DFT results

Within r2SCAN + T-matrix and Boltzmann transport, K on C's site in 4H-SiC (P63mc) (4H polytype, hexagonal (h) C site, charge +1, 2 unpaired electrons, no free-carrier scattering, 1e20 defects/cm³, averaged over directions) (remark: this method missed its lab check on dopants that give free carriers; the defect's scattering is probably a little low; leaves out scattering by the defect's spin or reorientation) is found to have a lattice thermal conductivity at 300 K (with only the defect's force-constant change) of 192 W/(m K). Within PBEsol (partly with r2SCAN force constants) + T-matrix and Boltzmann transport, an interstitial iron atom in beta-Ga2O3 (C2/m) (+3 charge state with 5 unpaired electrons, scattering of phonons by free carriers excluded, 1×10^20 cm^-3 defects, axes labelled so that b < c < a) (remark: the same calculation in r2SCAN missed its lab check on dopants that give free carriers; the defect's scattering is probably a little low; leaves out scattering by the defect's spin or reorientation; rough, as a distortion around the defect is nearly unstable) is found to have a lattice thermal conductivity at 300 K (along a) of 8.47 W/(m K), a lattice thermal conductivity at 300 K (along b) of 13.0 W/(m K) and a lattice thermal conductivity at 300 K (perpendicular to a and b) of 11.0 W/(m K).